First-principles data

Compound, Symmetry, Case, Method, Remark, Result
strontium iridium silicide SrIrSi, "P4/nmm, no. 129", "neutral Sr-site vacancy, calculated in a cell of 24 atoms", HISS, -, density of states within about 0.4 eV of the Fermi level 0.413 states/eV per atom
body-centered cubic molybdenum, -, -, N12, -, density of states within about 0.4 eV of the Fermi level 0.699 states/eV per atom
Mg-Sc-Pd compound Mg₂ScPd₂, "P3̄m1, no. 164", "Cu substitutional on Mg, 1 out of 12", DFT-HSE06, -, density of states within about 0.4 eV of the Fermi level 0.432 states/eV per atom
Ca-In-Bi compound Ca₂InBi₅, "I4/mmm, no. 139", "neutral Bi-site vacancy (next to 8 Bi and 4 Ca), calculated in a cell of 32 atoms", TM, -, density of states within about 0.4 eV of the Fermi level 0.508 states/eV per atom
Ti₂Ir₂CoCuAl₂, "P4̄m2, no. 115", "neutral Ir-site vacancy (site 2 of 2), calculated in a cell of 32 atoms", DFT-PBEsol, -, density of states within about 0.4 eV of the Fermi level 0.590 states/eV per atom; spin polarisation near the Fermi level 14.65 %; net spin moment of the cell 3.943 μB; largest spin moment on one atom 1.085 μB
scandium niobium arsenide ScNbAs, "P4/nmm, no. 129", "Ti substitutional on Sc, 1 out of 8", DFT-PBEsol, -, density of states within about 0.4 eV of the Fermi level 0.596 states/eV per atom
yttrium rhodium germanide YRhGe, "Pnma, no. 62", "neutral H interstitial, calculated in a cell of 24 atoms", DFT-PBEsol, -, density of states within about 0.4 eV of the Fermi level 0.509 states/eV per atom
Mn-Pt compound MnPt₅, "C2/m, no. 12", -, DFT-r2SCAN, not the ground state, density of states within about 0.4 eV of the Fermi level 0.976 states/eV per atom; spin polarisation near the Fermi level 15.17 %; shear modulus (Hill average) 73.59 GPa; Young's modulus (Hill average) 200.0 GPa; largest spin moment on one atom 4.184 μB; Poisson's ratio (Hill average) 0.359
La-Sc-Cu compound LaScCu₄, "P6/mmm, no. 191", "neutral Sc-on-La antisite defect, calculated in a cell of 24 atoms", DFT-PBEsol, -, density of states within about 0.4 eV of the Fermi level 0.721 states/eV per atom
Zr5Co2Ga, I4/mcm, "Cd substituting for Ga, 1 in 4", DFT-r2SCAN, -, density of states within about 0.4 eV of the Fermi level 1.040 states/eV per atom
Au-Cu compound Au₃Cu₈, "C2/m, no. 12", "neutral Cu-site vacancy (site 3 of 4), calculated in a cell of 33 atoms", HSE12, -, density of states within about 0.4 eV of the Fermi level 0.227 states/eV per atom
Ba2AgIn3Sn4, P-4m2, "neutral In vacancy (4-fold site), 30-atom cell", DFT-HSE06, -, density of states within about 0.4 eV of the Fermi level 0.296 states/eV per atom
Mg-Zr-Au compound MgZrAu₆, "C2/m, no. 12", "neutral Au-on-Zr antisite defect, calculated in a cell of 32 atoms", r2SCAN+SOC, -, density of states within about 0.4 eV of the Fermi level 0.357 states/eV per atom
scandium silicide Sc₃Si₅, "P31m, no. 157", "neutral Si self-interstitial, calculated in a cell of 24 atoms", DFT-HSE06, "doubtful: the average over energy may be far from the value at the Fermi level itself, and can even change the other way", density of states within about 0.4 eV of the Fermi level 0.338 states/eV per atom
hafnium tin platinum selenide HfSnPt₂Se₈, "P1̄, no. 2", "Ta substitutional on Sn, 1 out of 4", r2SCAN+rVV10, -, density of states within about 0.4 eV of the Fermi level 0.174 states/eV per atom
Ti₄SbN₂S, "P6̄m2, no. 187", -, r2SCAN+SOC, -, density of states within about 0.4 eV of the Fermi level 0.467 states/eV per atom